| compound | symmetry | theory | result |
|---|---|---|---|
| Ba5Sr2Zn | Pbam | DFT-r2SCAN | field gradient Vzz (Sr) 3.60 ×10²¹ V/m²; field gradient's asymmetry (Sr) 0.08; quadrupole coupling size (Sr) 26.6 MHz; highest NQR line (Sr) 4.43 MHz; field gradient Vzz (Zn) 1.30 ×10²¹ V/m²; field gradient's asymmetry (Zn) 0.07 |
| MgZn(TeO3)2 | C2/c | DFT-r2SCAN | field gradient Vzz (Mg) 2.84 ×10²¹ V/m²; field gradient's asymmetry (Mg) 0.38; quadrupole coupling size (Mg) 13.7 MHz; highest NQR line (Mg) 4.00 MHz; field gradient Vzz (Zn) 5.98 ×10²¹ V/m²; field gradient's asymmetry (Zn) 0.34 |
| YFeAl3 | Pnma | DFT-r2SCAN | field gradient Vzz (Y) 6.16 ×10²¹ V/m²; field gradient's asymmetry (Y) 0.74; field gradient Vzz (Fe) 2.23 ×10²¹ V/m²; field gradient's asymmetry (Fe) 0.71 |
| TiFe4Ni15 | P4/mmm | DFT-r2SCAN | field gradient Vzz (Ti) -0.01 ×10²¹ V/m² |
| Fr2RuF6 | P-3m1 | DFT-r2SCAN | field gradient Vzz (Fr) 6.71 ×10²¹ V/m²; field gradient's asymmetry (Fr) 0.54; field gradient Vzz (Ru) 25.1 ×10²¹ V/m²; field gradient's asymmetry (Ru) 0.09; quadrupole coupling size (Ru) 280 MHz; highest NQR line (Ru) 83.8 MHz |
| Li2LaPuSe4 | P2/m | r2SCAN+rVV10 | field gradient Vzz (La) 3.34 ×10²¹ V/m²; field gradient's asymmetry (La) 0.27; quadrupole coupling size (La) 16.7 MHz; highest NQR line (La) 3.54 MHz |
| CaPt4P2 | P42/mnm | DFT-r2SCAN | field gradient Vzz (Ca) 2.31 ×10²¹ V/m²; field gradient's asymmetry (Ca) 0.71; quadrupole coupling size (Ca) 2.28 MHz; highest NQR line (Ca) 0.462 MHz; field gradient Vzz (P) -0.58 ×10²¹ V/m²; field gradient's asymmetry (P) 0.09 |
| V2P5O16 | P2/c | r2SCAN+U | field gradient Vzz (V) 6.31 ×10²¹ V/m²; field gradient's asymmetry (V) 0.86; quadrupole coupling size (V) 7.94 MHz; highest NQR line (V) 1.56 MHz |
| Y2Au3Zn6 | P-62m | DFT-r2SCAN | field gradient Vzz (Y) -2.80 ×10²¹ V/m²; field gradient's asymmetry (Y) 0.00 |
| Y2Au8Ga | Immm | DFT-r2SCAN | field gradient Vzz (Y) -3.02 ×10²¹ V/m²; field gradient's asymmetry (Y) 0.91; field gradient Vzz (Ga) 13.6 ×10²¹ V/m²; field gradient's asymmetry (Ga) 0.34; quadrupole coupling size (Ga) 56.1 MHz; highest NQR line (Ga) 28.6 MHz |
| Ag2In2Ga | C2/m | DFT-r2SCAN | field gradient Vzz (Ag) 6.54 ×10²¹ V/m²; field gradient's asymmetry (Ag) 0.76; field gradient Vzz (In) -6.97 ×10²¹ V/m²; field gradient's asymmetry (In) 0.82; quadrupole coupling size (In) 130 MHz; highest NQR line (In) 20.5 MHz |
| Ce3ScHf2P6 | C2/m | DFT-r2SCAN | field gradient Vzz (Sc) -0.69 ×10²¹ V/m²; field gradient's asymmetry (Sc) 0.08; quadrupole coupling size (Sc) 3.67 MHz; highest NQR line (Sc) 0.786 MHz; field gradient Vzz (Hf) -2.68 ×10²¹ V/m²; field gradient's asymmetry (Hf) 0.10 |
| SnPO4 | C2/m | DFT-r2SCAN | field gradient Vzz (P) -3.13 ×10²¹ V/m²; field gradient's asymmetry (P) 0.04 |
| C12H10BrNO | P-1 | r2SCAN+rVV10 | field gradient Vzz (O) -18.3 ×10²¹ V/m²; field gradient's asymmetry (O) 0.25; quadrupole coupling size (O) 11.3 MHz; highest NQR line (O) 3.36 MHz; field gradient Vzz (N) -7.67 ×10²¹ V/m²; field gradient's asymmetry (N) 0.16 |
| Pd6InO8 | Fm-3m | DFT-r2SCAN | field gradient Vzz (In) 0.00 ×10²¹ V/m²; field gradient Vzz (O) -6.85 ×10²¹ V/m²; field gradient's asymmetry (O) 0.00; quadrupole coupling size (O) 4.24 MHz; highest NQR line (O) 1.27 MHz |
| PdSbSe4 | C2/m | r2SCAN+rVV10 | field gradient Vzz (Sb) 3.98 ×10²¹ V/m²; field gradient's asymmetry (Sb) 0.78; quadrupole coupling size (Sb) 52.2 MHz; highest NQR line (Sb) 14.3 MHz |
| CrRh2O6 | P-31m | DFT-r2SCAN | field gradient Vzz (Cr) 3.15 ×10²¹ V/m²; field gradient's asymmetry (Cr) 0.00; quadrupole coupling size (Cr) 11.4 MHz; highest NQR line (Cr) 5.71 MHz; field gradient Vzz (Rh) 4.52 ×10²¹ V/m²; field gradient's asymmetry (Rh) 0.00 |
| C9H12O3S | P21 | r2SCAN+rVV10 | field gradient Vzz (S) 16.1 ×10²¹ V/m²; field gradient's asymmetry (S) 0.57; quadrupole coupling size (S) 27.0 MHz; highest NQR line (S) 14.2 MHz |
| Y2Rh4ZnGa3 | P-4m2 | DFT-r2SCAN | field gradient Vzz (Y) -0.57 ×10²¹ V/m²; field gradient's asymmetry (Y) 0.97; field gradient Vzz (Zn) 0.31 ×10²¹ V/m²; field gradient's asymmetry (Zn) 0.00; quadrupole coupling size (Zn) 0.911 MHz; highest NQR line (Zn) 0.273 MHz |
| α′-Eu2SiO4 | - | DFT-r2SCAN | field gradient Vzz (Si) 1.24 ×10²¹ V/m²; field gradient's asymmetry (Si) 0.84 |
| Mg5Pd4Zn4 | I4/m | DFT-r2SCAN | field gradient Vzz (Pd) 2.92 ×10²¹ V/m²; field gradient's asymmetry (Pd) 0.62; quadrupole coupling size (Pd) 46.6 MHz; highest NQR line (Pd) 13.1 MHz; field gradient Vzz (Zn) 4.67 ×10²¹ V/m²; field gradient's asymmetry (Zn) 0.51 |
| La2Ta2O7F2 | C2/m | DFT-r2SCAN | field gradient Vzz (La) 6.71 ×10²¹ V/m²; field gradient's asymmetry (La) 0.26; quadrupole coupling size (La) 33.4 MHz; highest NQR line (La) 7.11 MHz; field gradient Vzz (Ta) 15.1 ×10²¹ V/m²; field gradient's asymmetry (Ta) 0.32 |
| TlPbTiBr6 | P1 | r2SCAN+U+rVV10 | field gradient Vzz (Tl) 6.15 ×10²¹ V/m²; field gradient's asymmetry (Tl) 0.24; field gradient Vzz (Pb) -6.27 ×10²¹ V/m²; field gradient's asymmetry (Pb) 0.24; field gradient Vzz (Ti) 7.06 ×10²¹ V/m²; field gradient's asymmetry (Ti) 0.25 |
| Ag2ZnGa | Imm2 | DFT-r2SCAN | field gradient Vzz (Ga) -4.65 ×10²¹ V/m²; field gradient's asymmetry (Ga) 0.16; quadrupole coupling size (Ga) 19.2 MHz; highest NQR line (Ga) 9.65 MHz |